{"compound": "melt-quenched amorphous Zr₀.₅₃Cu₀.₂Ni₀.₁₆Ta₀.₁₁", "method": "DFT-r2SCAN", "remark": "a learned potential made the glass", "density [g/cm^3]": 8.22}